| Formula | Symmetry | System | Functional | Remark | ΔH_soln (at solute saturation) [eV] | ΔV on adding the solute [Å³ per solute atom] |
|---|---|---|---|---|---|---|
| ZrSi2 | Cmcm | dilute C solute on Si's site | DFT-r2SCAN | - | 2.64 | -10.4 |
| δ-Ni₂Si | - | molybdenum dissolved at low concentration | DFT-r2SCAN | it replaces Ni | 0.90 | 7.6 |